Calculations on regular O atom near the a-SiO2/a-InGaZnO4 interface (3.2 Å into the amorphous SiO2 from interface 1, total charge +1, reaction: O-H → H on another O, sought towards the channel's middle) with r2SCAN + harmonic transition-state theory (remark: one path at one site in one model; may include a change elsewhere in the stack; only H's modes are counted; no tunnelling; not checked against measurements) yield a forward kinetic isotope effect, kH/kD, at 125 °C of 3.4, a forward kinetic isotope effect, kH/kD, at 400 °C of 2.3, a hydrogen-to-deuterium isotope effect on the backward reaction rate at 125 °C of 3.1 and a hydrogen-to-deuterium isotope effect on the backward reaction rate at 400 °C of 2.1.
Calculations on O vacancy near the amorphous Al2O3/amorphous InGa3Zn2O8 interface (5.2 Å into the amorphous Al2O3 from interface 1, total charge +1, reaction: H in the O vacancy → the vacancy + H on a nearby anion) with r2SCAN + harmonic transition-state theory (remark: one path at one site in one model; only H's modes are counted, with one too many at the saddle; no tunnelling; not checked against measurements) yield a forward kinetic isotope effect, kH/kD, at 125 °C of 1.3 and a forward kinetic isotope effect, kH/kD, at 400 °C of 1.1.
With r2SCAN + harmonic transition-state theory, we obtain for an Ga3≡N• dangling bond near the Si3N4/polar GaN interfaces (0.8 Å into the GaN from interface 2, the N face, (000-1), of GaN against Si3N4, total charge 0, reaction: N• + H2 → N-H + H) (remark: one path at one site in one model; the released atom ends up bonded, not free; the reactants have a lower arrangement; only H's modes are counted; no tunnelling; not checked against measurements) a forward kinetic isotope effect, kH/kD, at 125 °C of 2.6 and a forward kinetic isotope effect, kH/kD, at 400 °C of 2.0.
With r2SCAN + harmonic transition-state theory, we obtain for a regular O atom near the interface of amorphous Al2O3 on amorphous InGaZnO4 (1.5 Å into the amorphous InGaZnO4 from interface 1, total charge +1, reaction: O-H → H on another O, sought towards the channel's middle) (remark: one path at one site in one model; only H's modes are counted; no tunnelling; not checked against measurements) a forward kinetic isotope effect, kH/kD, at 125 °C of 3.7, a forward kinetic isotope effect, kH/kD, at 400 °C of 2.4, a hydrogen-to-deuterium isotope effect on the backward reaction rate at 125 °C of 3.7 and a hydrogen-to-deuterium isotope effect on the backward reaction rate at 400 °C of 2.4.
Calculations on regular O atom near the a-Al2O3/a-In3GaZn2O8 interface (1.1 Å into the amorphous In3GaZn2O8 from interface 1, total charge +1, reaction: O-H → H on another O, sought towards the channel's middle) with r2SCAN + harmonic transition-state theory (remark: one path at one site in one model; may include a change elsewhere in the stack; only H's modes are counted; no tunnelling; not checked against measurements) yield a forward kinetic isotope effect, kH/kD, at 125 °C of 3.4, a forward kinetic isotope effect, kH/kD, at 400 °C of 2.3, a hydrogen-to-deuterium isotope effect on the backward reaction rate at 125 °C of 3.5 and a hydrogen-to-deuterium isotope effect on the backward reaction rate at 400 °C of 2.3.
Calculations on O vacancy near the amorphous HfO2/amorphous InGa3Zn2O8 interface (0.7 Å into the amorphous InGa3Zn2O8 from interface 2, total charge +2, reaction: H in the O vacancy + H on a nearby anion → the vacancy + H2) with r2SCAN + harmonic transition-state theory (remark: one path at one site in one model; the reactants have a lower arrangement; the start differs between HSE06 and r2SCAN; only H's modes are counted; no tunnelling; not checked against measurements) yield a forward kinetic isotope effect, kH/kD, at 125 °C of 2.8 and a forward kinetic isotope effect, kH/kD, at 400 °C of 2.0.
Calculations on a regular Si-O bond near the interface of SiO2 on the polar faces of GaN (1.3 Å into the amorphous SiO2 from interface 1, the Ga face, (0001), of GaN against SiO2, total charge 0, reaction: Si-O + HF → Si-F + H-O) with r2SCAN + harmonic transition-state theory (remark: one path at one site in one model; only H's modes are counted, with one too many at the saddle; no tunnelling; not checked against measurements) yield a forward kinetic isotope effect, kH/kD, at 125 °C of 1.3, a forward kinetic isotope effect, kH/kD, at 400 °C of 1.1, a hydrogen-to-deuterium isotope effect on the backward reaction rate at 125 °C of 2.2 and a hydrogen-to-deuterium isotope effect on the backward reaction rate at 400 °C of 1.6.
Calculations on an As dangling bond with mixed Al/Ga/In back bonds (one of each) near the As-terminated In0.5Ga0.5As(001)/Al2O3 interface (1.1 Å into the In0.5Ga0.5As from interface 1, the upper As-terminated (001) face of In0.5Ga0.5As against Al2O3, total charge 0, reaction: As• + H2 → As-H + H) with r2SCAN + harmonic transition-state theory (remark: one path at one site in one model; the released atom ends up bonded, not free; only H's modes are counted, with one too many at the saddle; no tunnelling; not checked against measurements) yield a forward kinetic isotope effect, kH/kD, at 125 °C of 3.6, a forward kinetic isotope effect, kH/kD, at 400 °C of 2.1, a hydrogen-to-deuterium isotope effect on the backward reaction rate at 125 °C of 2.7 and a hydrogen-to-deuterium isotope effect on the backward reaction rate at 400 °C of 1.6.
Calculations on near-interface regular Si-Si bond in Si4O5N2 on Si(001) (0.1 Å into the amorphous Si4O5N2 from interface 2, total charge 0, reaction: among the atoms of Si-Si + H2O, a step that breaks Si-Si and O-H and forms Si-H, Si-O and Si-H) with r2SCAN + harmonic transition-state theory (remark: one path at one site in one model; a more direct path may be much lower; only H's modes are counted; no tunnelling; not checked against measurements) yield a forward kinetic isotope effect, kH/kD, at 125 °C of 5.5, a forward kinetic isotope effect, kH/kD, at 400 °C of 2.9, a hydrogen-to-deuterium isotope effect on the backward reaction rate at 125 °C of 2.8 and a hydrogen-to-deuterium isotope effect on the backward reaction rate at 400 °C of 1.9.
With r2SCAN + harmonic transition-state theory, we obtain for a Si dangling bond (backed by three Si, a model of the Pb1 centre) near the interface of Si(001)/SiO2 system (0.6 Å into the Si from interface 2, total charge 0, reaction: Si-H + HF → Si-F + H2) (remark: one path at one site in one model; only H's modes are counted; no tunnelling; not checked against measurements) a forward kinetic isotope effect, kH/kD, at 125 °C of 3.4 and a forward kinetic isotope effect, kH/kD, at 400 °C of 2.3.
With r2SCAN + harmonic transition-state theory, we obtain for O vacancy near the amorphous Al2O3/amorphous InGaZn4O7 interface (5.1 Å into the amorphous Al2O3 from interface 2, total charge +2, reaction: H in the O vacancy + H on a nearby anion → the vacancy + H2) (remark: one path at one site in one model; may include a change elsewhere in the stack; only H's modes are counted; no tunnelling; not checked against measurements) a forward kinetic isotope effect, kH/kD, at 125 °C of 3.2, a forward kinetic isotope effect, kH/kD, at 400 °C of 2.1, a hydrogen-to-deuterium isotope effect on the backward reaction rate at 125 °C of 1.8 and a hydrogen-to-deuterium isotope effect on the backward reaction rate at 400 °C of 1.8.
With r2SCAN + harmonic transition-state theory, we obtain for a C dangling bond (backed by three C) near the interface of SiO2 on diamond(111) (0.7 Å into the diamond from interface 1, total charge 0, reaction: C• + H2 → C-H + H) (remark: one path at one site in one model; only H's modes are counted; no tunnelling; not checked against measurements) a forward kinetic isotope effect, kH/kD, at 125 °C of 2.8, a forward kinetic isotope effect, kH/kD, at 400 °C of 2.3, a hydrogen-to-deuterium isotope effect on the backward reaction rate at 125 °C of 2.4 and a hydrogen-to-deuterium isotope effect on the backward reaction rate at 400 °C of 1.9.
With r2SCAN + harmonic transition-state theory, we obtain for a Si dangling bond backed by two Si and one Ge near the interface of the HfO2/SiO2 stack on Si0.75Ge0.25(001) strained to Si (0.4 Å into the Si0.75Ge0.25 from interface 1, the upper (001) face of Si0.75Ge0.25 against SiO2, total charge 0, reaction: Si• + H2 → Si-H + H) (remark: one path at one site in one model; the released atom ends up bonded, not free; a higher saddle may be missing; only H's modes are counted; no tunnelling; the same calculation in HSE06 missed its lab check) a forward kinetic isotope effect, kH/kD, at 125 °C of 5.3 and a forward kinetic isotope effect, kH/kD, at 400 °C of 2.9.
Calculations on an undercoordinated Si atom (two bonds to Si, one to O, one dangling) near the boundary between the Si(001) substrate and its HfO2-on-nitrided-SiO2 dielectric (0.4 Å into the Si from interface 1, the upper (001) face of Si against SiO2, total charge 0, reaction: Si• + H2 → Si-H + H) with r2SCAN + harmonic transition-state theory (remark: one path at one site in one model; the released atom ends up bonded, not free; only H's modes are counted; no tunnelling; the same calculation in HSE06 missed its lab check) yield a forward kinetic isotope effect, kH/kD, at 125 °C of 4.7 and a forward kinetic isotope effect, kH/kD, at 400 °C of 2.8.
With r2SCAN + harmonic transition-state theory, we obtain for a regular Si-O bond near the interface of nitrided SiO2 on 4H-SiC(11-20) (0.7 Å into the amorphous SiO2 from interface 1, total charge 0, reaction: Si-O + HF → Si-F + H-O) (remark: one path at one site in one model; an end point may not be fully relaxed; only H's modes are counted, with one too many at the saddle; no tunnelling; not checked against measurements) a forward kinetic isotope effect, kH/kD, at 125 °C of 1.8 and a forward kinetic isotope effect, kH/kD, at 400 °C of 1.4.
With r2SCAN+rVV10 + harmonic transition-state theory, we obtain for an N vacancy near the h-BN/monolayer MoS2 interface (1.8 Å into the h-BN from interface 1, total charge +2, reaction: H in the N vacancy → the vacancy + H on a nearby anion) (remark: one path at one site in one model; more than one step, with one saddle converged; only H's modes are counted; no tunnelling; not checked against measurements) a forward kinetic isotope effect, kH/kD, at 125 °C of 2.1, a forward kinetic isotope effect, kH/kD, at 400 °C of 1.6, a hydrogen-to-deuterium isotope effect on the backward reaction rate at 125 °C of 4.7 and a hydrogen-to-deuterium isotope effect on the backward reaction rate at 400 °C of 2.4.